DFT results

With r2SCAN+rVV10, we obtain for the reaction Si-O + H2S → Si-SH + H-O of one molecule with one Si-O bond in carbon-bridged OSG (SiCOH) with bridging CH$_2$:O = 1:3 (model Si$_{32}$C$_{16}$O$_{48}$H$_{32}$) (at one 1.62 Å bond picked as typical, with the attacked Si bonded to 4 O, and the leaving O to 2 Si at an angle of 136° to the bond) (remark: barely checked against measurements; the glass is a bond-switching model; probably about 0.2 eV too low, to judge by coupled cluster on molecules; leaves out any barrier to the bond's final parting) a transition-state energy (relative to the free gas and the empty glass) of 2.26 eV and an activation barrier (from the molecule's lowest state beside the bond) of 1.89 eV.